## O6SnSr2Ti (Fm-3m)
PET-MAD-S 1.6 (machine-learned potential) results
remark: doubtful: the cell and its end members may not have kept one structure
mixing energy relative to SrTiO3 and SrSnO3 in the Pm-3m structure: -4.899 meV per atom